MACE-MPA-0 (machine-learned potential) run on CHfOZr in R3m, no. 160 finished: bulk modulus B_0 = 216 GPa
SevenNet-0 (machine-learned potential) run on CdF2H6Mg3 in Amm2, no. 38 finished: bulk modulus B_0 = 37 GPa
SevenNet-0 (machine-learned potential) run on GeNi2Si in Pmn21, no. 31 finished: bulk modulus B_0 = 149 GPa
DFT (r2SCAN) run on BrClCu2 in P-4m2, no. 115 finished: bulk modulus B_0 = 53 GPa
PET-OMat-S (machine-learned potential) run on AlAsIn3Sb3 in R3m, no. 160 finished: bulk modulus B_0 = 42 GPa
MACE-MPA-0 (machine-learned potential) run on Ca6GeO2Sn in Fm-3m, no. 225 finished: bulk modulus B_0 = 61 GPa
DFT (PBEsol) run on HfN3TiZr in P3m1, no. 156 finished: bulk modulus B_0 = 276 GPa
DFT (PBE) run on InGa2AlAs4 in Cm finished: bulk modulus B_0 = 58 GPa